Computed values

VNbSb₄ (space group Cm), substitutional W on the Nb site (W_Nb), on 1 of 6 sublattice sites
functional: r2SCAN+SOC
remark: doubtful: it includes the strain energy of another functional's geometry
substitution energy E_sub: 1.7 eV

GaCuMg₆ (space group Amm2), substitutional Li on the Mg site (LiMg) (site 2 of 4), on 1 of 24 sublattice sites
functional: PET-OMat-S (machine-learned potential)
substitution energy E_sub: -0.3 eV

Ag2Ga2Se3Te (space group C2), P substituting for Se (site 1 of 2), 1 in 12
functional: DFT-LDA
remark: doubtful: it includes the strain energy of another functional's geometry
substitution energy E_sub: 1.1 eV

CuNiZr₄ (space group I422), substitutional Ta on the Zr site (TaZr), on 1 of 16 sublattice sites
functional: HSE
remark: doubtful: the cells may differ in a second way, such as a distortion that only some of them made, so their differences needn't come from the stated change
substitution energy E_sub: 0.4 eV

YbPdCu4 (space group F-43m), Y substituting for Yb, 1 in 4
functional: HSE
substitution energy E_sub: -0.9 eV

SnTiZrS₆, substitutional Sb on the S site (SbS) (site 1 of 2) in a sheet, on 1 of 24 sublattice sites
functional: r2SCAN+rVV10
substitution energy E_sub: 2.2 eV

La₃B₂N₄ (space group Immm), substitutional O on the N site (ON), on 1 of 16 sublattice sites
functional: GGA-PBEsol
substitution energy E_sub: -2.8 eV

NbTa₄Ti₃C₄ (space group P3m1), substitutional Zr on the Nb site (ZrNb), on 1 of 4 sublattice sites
functional: GGA-PBEsol
substitution energy E_sub: 0.2 eV

Cu₄Au₈Ba (space group C2/m), substitutional Ag on the Au site (AgAu) (14-fold site), on 1 of 16 sublattice sites
functional: MACE-MPA-0 (machine-learned potential)
substitution energy E_sub: 0.1 eV

stibnite (Sb₂S₃), substitutional Hg on the Sb site (HgSb) (3-fold site), on 1 of 16 sublattice sites
functional: rVV10
substitution energy E_sub: 1.6 eV

MoW₂Ge₃Si₃ (space group Fmm2), substitutional Ga on the Si site (GaSi) (next to 1 Ge, 4 Mo, 4 Si and 1 W), on 1 of 12 sublattice sites
functional: GGA-PBEsol
remark: doubtful: it relaxed to a cell whose proportions differ from the given one's by over 8%
substitution energy E_sub: 0.6 eV

wurtzite BP (space group P6₃mc), substitutional Pd on the B site (PdB), on 1 of 36 sublattice sites
functional: r²SCAN
remark: doubtful
substitution energy E_sub: 3.7 eV

Sr2PtNiO6 (space group R-3), Pd substituting for Ni, 1 in 4
functional: mBEEF
substitution energy E_sub: 0.6 eV

AuTi₄AsN₂ (space group P6̄m2), substitutional P on the As site (PAs), on 1 of 4 sublattice sites
functional: optB86b-vdW
remark: doubtful: it includes the strain energy of another functional's geometry
substitution energy E_sub: -0.6 eV

AlPtRh₂ (space group I4̄m2), substitutional In on the Al site (InAl), on 1 of 8 sublattice sites
functional: r²SCAN
substitution energy E_sub: 1.2 eV

Mo₃NbS₃Se₅ (space group Cm), substitutional Te on the Se site (TeSe) (site 3 of 5), on 1 of 10 sublattice sites
functional: DFT-LDA
remark: doubtful: it includes the strain energy of another functional's geometry
substitution energy E_sub: 0.7 eV

ordered Sn₀.₅Ge₂.₅C (space group Cm), substitutional Si on the C site (SiC) (next to 2 Ge and 2 Sn), on 1 of 8 sublattice sites
functional: PET-MAD-S 1.6 (machine-learned potential)
substitution energy E_sub: -0.7 eV

Ga₃InN₂As₂ (space group R3m), substitutional C on the N site (CN) (next to 3 Ga and 1 In), on 1 of 8 sublattice sites
functional: SCAN+rVV10
remark: doubtful: it includes the strain energy of another functional's geometry
substitution energy E_sub: 1.0 eV

alpha-MoB₂, substitutional Zn on the Mo site (ZnMo), on 1 of 8 sublattice sites
functional: HSE
substitution energy E_sub: 1.4 eV

β-Ga2Se3 (space group Cc), C substituting for Ga (site 2 of 2), 1 in 12
functional: HSE
substitution energy E_sub: 5.3 eV

AlPd₂ (space group Pnma), substitutional Sb on the Pd site (SbPd) (site 2 of 2), on 1 of 16 sublattice sites
functional: MACE-MPA-0 (machine-learned potential)
substitution energy E_sub: 1.6 eV

InAu₂Pd (space group I4̄m2), substitutional Zn on the In site (ZnIn), on 1 of 8 sublattice sites
functional: BLYP
remark: doubtful: it includes the strain energy of another functional's geometry
substitution energy E_sub: -0.2 eV

ZnBeSi₂P₄ (space group I4̄), substitutional Sb on the Zn site (SbZn), on 1 of 4 sublattice sites
functional: MACE-MPA-0 (machine-learned potential)
substitution energy E_sub: 2.0 eV

K2LiGaAs2 (space group Cmce), Pb substituting for Ga, 1 in 4
functional: PET-OMat-S (machine-learned potential)
substitution energy E_sub: 1.2 eV